DFT results

With optB88-vdW//rev-vdW-DF2, we obtain for the reaction 1/2 [RhCl(CO)2]2(g) + 1/4 N2H4(g) → Rh(s) + 2 CO(g) + 1/4 N2(g) + HCl(g) (remark: this method missed its lab check, putting depositions too far uphill) a reaction energy (electronic) of 1.54 eV, a free energy change of the reaction at 200 °C, 1 bar of each gas of -0.34 eV, a free energy change of the reaction at 300 °C, 1 bar of each gas of -0.68 eV and a free energy change of the reaction at 400 °C, 1 bar of each gas of -1.02 eV.
With RPBE//rev-vdW-DF2, we obtain for the reaction Ru(C2H5)Cp(CO)2(g) + 2/5 chd(g) → Ru(s) + 14/15 C6H6(g) + 19/10 C2H4(g) + 2 CO(g) (chd: 1,3-cyclohexadiene) (remark: this method missed its lab check, putting depositions too far uphill) a reaction energy (electronic) of 1.57 eV, a free energy change of the reaction at 200 °C, 1 bar of each gas of -1.08 eV, a free energy change of the reaction at 300 °C, 1 bar of each gas of -1.58 eV and a free energy change of the reaction at 400 °C, 1 bar of each gas of -2.08 eV.
Calculations on the reaction Ni(iPr-amd)2(g) + 2 SiH3CH3(g) → NiSi2(s) + 2 CH3CH(CH3)NCCH2(g) + 2 CH3CN(g) + 2 C2H2(g) + 9 H2(g) (iPr-amd: N,N'-diisopropylacetamidinate) with RPBE//rev-vdW-DF2 (remark: this method missed its lab check, putting depositions too far uphill) yield a reaction energy (electronic) of 9.47 eV, a free energy change of the reaction at 200 °C, 1 bar of each gas of -0.42 eV, a free energy change of the reaction at 300 °C, 1 bar of each gas of -2.10 eV and a free energy change of the reaction at 400 °C, 1 bar of each gas of -3.80 eV.
With RPBE//rev-vdW-DF2, we obtain for the reaction Co(tmeda)Cl2(g) + 6 SiHCl3(g) → CoSi(s) + tmeda(g) + 5 SiCl4(g) + 3 H2(g) (tmeda: tetramethylethylenediamine) (remark: this method missed its lab check, putting depositions too far uphill) a reaction energy (electronic) of -1.52 eV, a free energy change of the reaction at 200 °C, 1 bar of each gas of -2.30 eV, a free energy change of the reaction at 300 °C, 1 bar of each gas of -2.42 eV and a free energy change of the reaction at 400 °C, 1 bar of each gas of -2.54 eV.
With r²SCAN+rVV10//rev-vdW-DF2, we obtain for the reaction Ir(CH2CHCH2)3(g) + 18 H2O(g) → Ir(s) + 9 CO2(g) + 51/2 H2(g) (remark: this method missed its lab check, putting depositions too far uphill) a reaction energy (electronic) of 9.10 eV, a free energy change of the reaction at 200 °C, 1 bar of each gas of -3.27 eV, a free energy change of the reaction at 300 °C, 1 bar of each gas of -4.92 eV and a free energy change of the reaction at 400 °C, 1 bar of each gas of -6.63 eV.
Calculations on the reaction RuSi(s) + SiH2Cl2(g) → 1/2 Ru2Si3(s) + 1/2 SiCl4(g) + H2(g) with rev-vdW-DF2 (remark: not checked against measurements) yield a reaction energy (electronic) of -0.40 eV, a free energy change of the reaction at 200 °C, 1 bar of each gas of -0.57 eV, a free energy change of the reaction at 300 °C, 1 bar of each gas of -0.59 eV and a free energy change of the reaction at 400 °C, 1 bar of each gas of -0.62 eV.
Calculations on the reaction Co(CO)3(NO)(g) + Al(CH3)3(g) → CoAl(s) + HCN(g) + 4 CO(g) + 5/2 H2(g) + CH3(g) with optB88-vdW//rev-vdW-DF2 (remark: this method missed its lab check, putting depositions too far uphill) yield a reaction energy (electronic) of 4.75 eV, a free energy change of the reaction at 200 °C, 1 bar of each gas of 0.11 eV, a free energy change of the reaction at 300 °C, 1 bar of each gas of -0.70 eV and a free energy change of the reaction at 400 °C, 1 bar of each gas of -1.51 eV.
With r²SCAN+rVV10//rev-vdW-DF2, we obtain for the reaction Mo(CO)6(g) + 3 H2O2(g) → Mo(s) + 3 CO2(g) + 3 CO(g) + 3 H2O(g) (remark: this method missed its lab check, putting depositions too far uphill) a reaction energy (electronic) of -7.87 eV, a free energy change of the reaction at 200 °C, 1 bar of each gas of -11.17 eV, a free energy change of the reaction at 300 °C, 1 bar of each gas of -11.82 eV and a free energy change of the reaction at 400 °C, 1 bar of each gas of -12.45 eV.
Calculations on the reaction Ti(CH3)Cl3(g) + 7/2 SiH3N(CH3)2(g) → TiSi2(s) + 7/2 CH3NCH2(g) + 3/2 SiCl2(g) + 13/2 H2(g) + CH4(g) with RPBE//rev-vdW-DF2 (remark: this method missed its lab check, putting depositions too far uphill) yield a reaction energy (electronic) of 5.29 eV, a free energy change of the reaction at 200 °C, 1 bar of each gas of -0.18 eV, a free energy change of the reaction at 300 °C, 1 bar of each gas of -1.15 eV and a free energy change of the reaction at 400 °C, 1 bar of each gas of -2.13 eV.
Calculations on the reaction Ru(EtCp)2(g) + Al(CH3)3(g) → RuAl(s) + 2.12 cyclo[C(CHCH3)CHCHCHCH](g) + 7/10 H2(g) + 2.16 CH4(g) with RPBE//rev-vdW-DF2 (remark: this method missed its lab check, putting depositions too far uphill) yield a reaction energy (electronic) of -0.22 eV, a free energy change of the reaction at 200 °C, 1 bar of each gas of -2.32 eV, a free energy change of the reaction at 300 °C, 1 bar of each gas of -2.71 eV and a free energy change of the reaction at 400 °C, 1 bar of each gas of -3.09 eV.
With optB88-vdW//rev-vdW-DF2, we obtain for the reaction 3 Ir(CH2CHCH2)3(g) + 5 SiH3CH3(g) → Ir3Si5(s) + 9 CH3CHCH2(g) + 5/2 C2H4(g) + 11/2 H2(g) (remark: this method missed its lab check, putting depositions too far uphill) a reaction energy (electronic) of -7.45 eV, a free energy change of the reaction at 200 °C, 1 bar of each gas of -13.88 eV, a free energy change of the reaction at 300 °C, 1 bar of each gas of -15.19 eV and a free energy change of the reaction at 400 °C, 1 bar of each gas of -16.49 eV.
Calculations on the reaction Ir(acac)(CO)2(g) + 2 AlI3(g) → IrAl(s) + Al(acac)I2(g) + 2 CO(g) + 2 I2(g) (acac: acetylacetonate) with RPBE//rev-vdW-DF2 (remark: this method missed its lab check, putting depositions too far uphill) yield a reaction energy (electronic) of 1.24 eV, a free energy change of the reaction at 200 °C, 1 bar of each gas of 0.03 eV, a free energy change of the reaction at 300 °C, 1 bar of each gas of -0.20 eV and a free energy change of the reaction at 400 °C, 1 bar of each gas of -0.43 eV.
Calculations on the reaction Ti(CH3)2Cp2(g) + 17/2 [AlH(CH3)2]2(g) → Al3Ti(s) + 2 AlCp(g) + 12 Al(CH3)3(g) + 17/2 H2(g) with RPBE//rev-vdW-DF2 (remark: this method missed its lab check, putting depositions too far uphill) yield a reaction energy (electronic) of 5.51 eV, a free energy change of the reaction at 200 °C, 1 bar of each gas of -4.27 eV, a free energy change of the reaction at 300 °C, 1 bar of each gas of -6.13 eV and a free energy change of the reaction at 400 °C, 1 bar of each gas of -7.99 eV.
With r²SCAN+rVV10//rev-vdW-DF2, we obtain for the reaction 5 Al3Sc(s) + Al(CH3CH(CH2)CH3)3(g) → 4 Al4C3(s) + 5 ScH2(s) + 17/2 H2(g) (remark: this method missed its lab check, putting depositions too far uphill) a reaction energy (electronic) of -3.00 eV, a free energy change of the reaction at 200 °C, 1 bar of each gas of -8.91 eV, a free energy change of the reaction at 300 °C, 1 bar of each gas of -9.53 eV and a free energy change of the reaction at 400 °C, 1 bar of each gas of -10.18 eV.
Calculations on the reaction CoCp(CO)2(g) + 2/3 Si3H8(g) → CoSi2(s) + 5/2 C2H2(g) + 2 CO(g) + 8/3 H2(g) with RPBE//rev-vdW-DF2 (remark: this method missed its lab check, putting depositions too far uphill) yield a reaction energy (electronic) of 4.94 eV, a free energy change of the reaction at 200 °C, 1 bar of each gas of 1.02 eV, a free energy change of the reaction at 300 °C, 1 bar of each gas of 0.29 eV and a free energy change of the reaction at 400 °C, 1 bar of each gas of -0.44 eV.